DFT results

Task: estimate the LDA result for a neutral vacant C site (next to 3 Si and 1 Sn) in SnSi7C8 (F-43m) (calculated in a cell of 32 atoms).
Answer: mean outward displacement of first-shell atoms from the defect site -0.027 angstrom and displacement d_max of the most displaced host atom 0.498 angstrom

Q: What does GGA-PBEsol give for a neutral vacant Pt site in L11 PtCu (calculated in a cell of 32 atoms)?
A: The mean outward displacement of first-shell atoms from the defect site is -0.049 angstrom and the displacement d_max of the most displaced host atom is 0.056 angstrom.

Q: What does r²SCAN give for a neutral vacant Zr site (6-fold site) in Zr3Ta3Al2C4 (P-3m1) (calculated in a cell of 36 atoms)?
A: The mean outward displacement of first-shell atoms from the defect site is 0.075 angstrom and the displacement d_max of the most displaced host atom is 0.094 angstrom.

Q: What does r²SCAN give for neutral Te on the Hg site (site 2 of 2) in ZnCd2Hg3S3Te3 (Cm) (calculated in a cell of 36 atoms)?
A: The mean outward displacement of first-shell atoms from the defect site is 0.112 angstrom and the displacement d_max of the most displaced host atom is 0.236 angstrom.

Task: estimate the GGA-PBEsol result for a neutral vacant As site in Al4AsSb3 (Cm) (calculated in a cell of 32 atoms).
Answer: mean outward displacement of first-shell atoms from the defect site -0.202 angstrom and displacement d_max of the most displaced host atom 0.870 angstrom

Task: estimate the GGA-PBEsol result for a neutral As-on-Co antisite in CoAs2 (P-1) (36-atom cell).
Answer: mean outward displacement of first-shell atoms from the defect site 0.174 angstrom and displacement d_max of the most displaced host atom 0.285 angstrom

Task: estimate the GGA-PBEsol result for neutral In on the Al site (site 1 of 2) in ScInAl2N4 (P2/m) (calculated in a cell of 32 atoms).
Answer: mean outward displacement of first-shell atoms from the defect site 0.118 angstrom and displacement d_max of the most displaced host atom 0.122 angstrom

Task: estimate the GGA-PBE result for a neutral Ni-on-Ge antisite (next to 3 Ir, 1 Ni and 5 Pd) in IrPd2NiGe2 (P21/m) (24-atom cell).
Answer: mean outward displacement of first-shell atoms from the defect site -0.007 angstrom and displacement d_max of the most displaced host atom 0.257 angstrom

Q: What does GGA-PBEsol give for a neutral Ti-on-Hf antisite in HfZr2TiN4 (I4/mmm) (32-atom cell)?
A: The mean outward displacement of first-shell atoms from the defect site is -0.015 angstrom and the displacement d_max of the most displaced host atom is 0.028 angstrom.

Task: estimate the GGA-PBEsol result for neutral Sc on the Ga site in ScInGa2O6 (P-3m1) (calculated in a cell of 30 atoms).
Answer: mean outward displacement of first-shell atoms from the defect site 0.080 angstrom and displacement d_max of the most displaced host atom 0.091 angstrom

Q: What does GGA-PBEsol give for a neutral Au vacancy (6-fold site) in Au2S3I (R-3m) (24-atom cell)?
A: The mean outward displacement of first-shell atoms from the defect site is -0.366 angstrom and the displacement d_max of the most displaced host atom is 2.915 angstrom.

Q: What does r²SCAN give for a neutral Sn vacancy (site 1 of 3) in Ag12Sn3Sb (Pmm2) (32-atom cell)?
A: The mean outward displacement of first-shell atoms from the defect site is -0.065 angstrom and the displacement d_max of the most displaced host atom is 0.086 angstrom.